Calculated properties

[r²SCAN] NaBeVS3 (Cmcm): electron band mass = 2.20 m₀
[r2SCAN+U] BaMnF5 (C2/c): electron band mass = 15.00 m₀
[r2SCAN+rVV10] Al4SnTe7 (Pmn21): electron band mass = 0.91 m₀
[r2SCAN+U] Ba5Co4MnO14 (P21): electron band mass = 9.20 m₀
[r2SCAN+rVV10] potassium lead chloride (KPb2Cl5) (P21/c): electron band mass = 1.60 m₀
[r²SCAN] Ag3GeF7 (Cm): electron band mass = 0.59 m₀
[r²SCAN] Na4Sc3AlS8 (R-3m): electron band mass = 0.55 m₀
[r2SCAN+rVV10] RbIn3S5 (P2/m): electron band mass = 0.50 m₀
[r2SCAN+rVV10] C26H34Cl2N6O4 (P-1): electron band mass = 41.00 m₀
[r²SCAN] NaLi3Np2Se6 (C2/m): electron band mass = 44.00 m₀
[r2SCAN+rVV10] α-Hg3S2Cl2 (I213): electron band mass = 0.37 m₀
[r²SCAN] Ba2GdSbO6 (R-3): electron band mass = 0.40 m₀
[r2SCAN+rVV10] N2TeS2 (C2/m): electron band mass = 0.25 m₀
[r2SCAN+rVV10] BaPdCl6 (C2/c): electron band mass = 1.60 m₀
[r2SCAN+rVV10] KPbPmBr6 (P-31c): electron band mass = 14.00 m₀
[r²SCAN] CaPbMgO4 (Imma): electron band mass = 0.38 m₀
[r²SCAN] Ag2GaBS4 (I-4): electron band mass = 0.23 m₀
[r2SCAN+rVV10] ThPuBr6 (R-3): electron band mass = 16.00 m₀
[r²SCAN] Ta2O5 (Pmma): electron band mass = 0.60 m₀
[r2SCAN+rVV10] Ba2OSe (Pnma): electron band mass = 0.48 m₀
[r²SCAN] CsUO3F (P21/m): electron band mass = 18.00 m₀
[r2SCAN+U] Co3Se4O10Cl2 (C2/m): electron band mass = 6.10 m₀
[r²SCAN] Sr3CrN3 (Cmcm): electron band mass = 1.30 m₀
[r2SCAN+rVV10] SeF4 (P212121): electron band mass = 3.00 m₀
[r2SCAN+rVV10] C14H14N4O3S (P21): electron band mass = 2.90 m₀
[r²SCAN] Na4CePu3S8 (R-3m): electron band mass = 16.00 m₀
[r2SCAN+rVV10] RbS3 (P-1): electron band mass = 1.20 m₀
[r2SCAN+U+rVV10] KMoH2Br8 (P-1): electron band mass = 0.81 m₀
[r2SCAN+U] MnCrTi(PO4)3 (R3c): electron band mass = 30.00 m₀
[r2SCAN+U] CsGdMnO3 (Cmcm): electron band mass = 0.53 m₀
[r2SCAN+rVV10] francium hydride (FrH) (Pm-3m): electron band mass = 0.31 m₀
[r2SCAN+rVV10] CsRuH2Cl8 (C2/m): electron band mass = 3.80 m₀